Calculated properties

Compound, Space group, Functional, Real part of the dielectric function at 633 nm, Dielectric loss factor ε″ at 633 nm wavelength
Mg5Au2, C2/c, r2SCAN, -22, 15
NaGe6As6, C2/m, r2SCAN, 12, 5.0